Pd2Si (P-62m) (Fe2P-type structure, in tension along [10-10], other stresses relaxed) was studied in DFT (r2SCAN) (remark: past the first instability in r2SCAN), where its strain energy (at 5% tensile strain) equals 11.3 meV/atom, its strain energy (at 7.5% tensile strain) equals 24.1 meV/atom, its strain energy (at 10% tensile strain) equals 40.5 meV/atom, its strain energy (at 12.5% tensile strain) equals 58.7 meV/atom, its strain energy (at 15% tensile strain) equals 77.7 meV/atom and its strain energy (at 17.5% tensile strain) equals 98.3 meV/atom.